Computed values

## a-Si:H (10% H, H12Si108 cell), one Ne atom, at one cell's bottleneck, in a ring of 8 Si atoms, centred 2.29 Å from the nearest atom of the undisturbed glass, closest contact Ne to Si 2.47 Å, at the transition state
r²SCAN+rVV10 results
remark: a learned potential made the glass
harmonic wavenumber of the guest with the glass held still (highest mode): 360 cm-1
harmonic wavenumber of the guest with the glass held still (2nd highest mode): 300 cm-1

## (CH3)3CN adlayer on the N-terminated ε-TaN(10-11) surface, 1.12 nm² cell
optB88-vdW//rev-vdW-DF2 results
remark: not checked against measurements
mean formation energy per adsorbate (0.9 per nm², against CH4(g), NH3(g) and H2(g)): 0.38 eV
mean formation energy per adsorbate (1.8 per nm², against CH4(g), NH3(g) and H2(g)): 0.39 eV
mean formation energy per adsorbate (2.7 per nm², against CH4(g), NH3(g) and H2(g)): 0.51 eV
mean formation energy per adsorbate (3.6 per nm², against CH4(g), NH3(g) and H2(g)): 0.58 eV

## bare TiN(100), bis(tert-butylimido)bis(dimethylamido)molybdenum adsorbed on a full inhibitor layer of bis(dimethylamino)dimethylsilane (bound by SiMe2(NMe2)2 → SiC4H12N* + C2H6N*; 1.1 per nm²), 1.78 nm² cell
r²SCAN+rVV10 results
remark: not checked against measurements
molecular adsorption energy (negative if bound): -0.90 eV

## H-transfer step from adsorbed SiHOH to the Mo(111) surface, SiHOH* → SiOH* + H*
r²SCAN+rVV10//rev-vdW-DF2 results
remark: not checked against measurements
reaction energy (each species adsorbed separately): -0.26 eV

## H at an interstitial site in amorphous In-Ga-Zn oxide (In:Ga:Zn = 1:1:2 at. ratio), 162-atom sample no. 3, Fermi level at the conduction band minimum, against ½H2
DD-PBE0 results
remark: a learned potential made the glass; not checked against measurements
formation energy at the most stable site (charge +1): -0.46 eV
formation energy at the most stable site (charge -1, counting only the hydride at -1): 0.56 eV

## amorphous Al2O3 with 7.2 OH per 100 Å² of surface, MoO2Cl2 adsorbed on a full inhibitor layer of chlorotrimethylsilane (bound by SiMe3Cl + H* → SiC3H9* + HCl; 2.7 per nm²), less one molecule per cell,, 1.11 nm² cell, gas at 10 Pa
transition-state theory on ωB97M-V//r²SCAN+rVV10 results
remark: not checked against measurements; one patch of a glass that a learned potential made; the slab has a lower form; with estimated vibrations
log10 of the equilibrium fractional coverage by the intact molecule, ignoring reactions (400 °C): -5.0

## t-HfO2 (space group P42/nmc) with 6.25% Al on cation sites, 1.56% compensating V_O and 3.12% uncompensated V_O, each per O site, stress-free, one quasi-random Hf30Al2O61 cell
r²SCAN+rVV10 results
remark: the tetragonal cell is distorted, and is tetragonal only on average
effective coordination number of Al: 4.0
mean bond length of Al: 1.793 Å
effective coordination number of Hf: 6.4
mean bond length of Hf: 2.130 Å
effective coordination number of O: 3.2
mean bond length of O: 2.101 Å

## a-SiN:H with 20 at.% H (Si44N62H26 model), reaction Si-H + NH3 → Si-NH2 + H2 of one molecule with one Si-H bond, at one 1.49 Å bond picked for a low product, with the attacked Si bonded to 1 H and 3 N, and the leaving H to 1 Si
r²SCAN on r²SCAN+rVV10 geometries results
remark: not checked against measurements; the glass is a bond-switching model
energy of the molecule beside the bond before it reacts (relative to the free gas and the empty glass): -0.46 eV

## tetragonal P42/nmc HfO2 with Sc and P substituting 9.38% and 9.38% of the cations, respectively, stress-free, one quasi-random Hf26Sc3P3O64 cell
HSE06 results
remark: not checked against measurements; the tetragonal cell is distorted, and is tetragonal only on average
shortest edge of the pseudocubic cell: 5.014 Å
middle edge of the pseudocubic cell: 5.118 Å
longest edge of the pseudocubic cell: 5.179 Å

## 1T-HfS2 in P-3m1, interstitial W
HSE06 results
remark: a lower state may be missing; spin-orbit coupling matters here, and is left out; a less sure level; less sure for a partly filled d or f shell; this method missed its lab check
transition level above valence band (+3/+2): 0.89 eV
transition level below conduction band (+3/+2): 0.95 eV

## zincite (zinc oxide), complex of H at an interstitial site and N substituting for O (H_i–N_O), charge +1, spin 1/2, about Cs symmetry, nucleus: O with 4 Zn at 1.96 to 1.98 Å, 3.22 Å from the atom with the most spin, mean of 2 alike
HSE06 results
principal ¹⁷O hyperfine value (smallest in size): -0.57 MHz
principal ¹⁷O hyperfine value (middle in size): -0.60 MHz
principal ¹⁷O hyperfine value (largest in size): -11.8 MHz
core-polarization part of the isotropic ¹⁷O hyperfine coupling: 3.06 MHz

## amorphous InGaZnO4 generated with a cooling rate of 3 K/ps, O atom (neighbours Ga at 1.83 Å (which has 4 O), Zn at 1.89 Å (4 O), Ga at 2.00 Å (4 O), In at 2.65 Å (6 O); 2.06 Å from the defect) at an O vacancy (charge +2; the missing O was bonded to 2 Ga and 1 Zn; nearest metals Ga at 1.9 Å, Zn at 1.9 Å, Ga at 2.0 Å, Zn at 3.2 Å and Zn at 3.3 Å)
LAK with a full core hole on r²SCAN geometries results
remark: such values missed their lab check; a learned potential made the glass
shift of the onset of the O K-edge absorption (relative to the same atom without the defect): 0.49 eV
shift of the centroid of the O K-edge absorption (relative to the same atom without the defect): 0.10 eV

## m-ZrO2 (110) slab in vacuum (P21/c, 8 cation layers), 2×1 cell, bare
r²SCAN+rVV10 results
remark: not checked against measurements
surface energy (mean of both faces): 1.71 J/m2
energy relative to the bulk monoclinic (P21/c) phase: 514.5 meV per cation
magnitude of the difference between its faces' vacuum levels: 0.00 eV

## TiCpCl adsorbed on Si-terminated C54-TiSi2(111)
RPBE//rev-vdW-DF2 results
remark: the same calculation in rev-vdW-DF2 missed its lab check
formation energy (against Ti(s), CH4(g), HCl(g) and H2(g)): 4.01 eV

## reaction CCHO* + O* → CCO* + OH* on the Ir(211) surface
harmonic transition-state theory on r²SCAN+rVV10//rev-vdW-DF2 results
remark: the same calculation in rev-vdW-DF2 missed its lab check on barriers
log10 of the forward rate constant in s⁻¹ (200 °C, per site at unit coverages): -4.5
log10 of the forward rate constant in s⁻¹ (300 °C, per site at unit coverages): -1.3
log10 of the forward rate constant in s⁻¹ (400 °C, per site at unit coverages): 0.9
log10 of the backward rate constant in s⁻¹ (300 °C, per site at unit coverages): -1.5

## bare Ru(0001) slab, tetrakis(dimethylamido)hafnium adsorbed on a full inhibitor layer of trichloro(propyl)silane (bound by Si(nPr)Cl3 → SiC3H7Cl* + 2 Cl*; 1.3 per nm²), less one molecule per cell,, 1.57 nm² cell
transition-state theory on r²SCAN+rVV10 results
remark: not checked against measurements; the inhibitors move aside, over an unknown barrier; with estimated vibrations
Arrhenius activation energy of molecular desorption (250 °C): 4.13 eV
log10 of the prefactor of molecular desorption in s⁻¹ (250 °C): 23.6
log10 of the rate constant of molecular desorption in s⁻¹ (150 °C): -25.7
log10 of the rate constant of molecular desorption in s⁻¹ (250 °C): -16.2
log10 of the rate constant of molecular desorption in s⁻¹ (350 °C): -9.9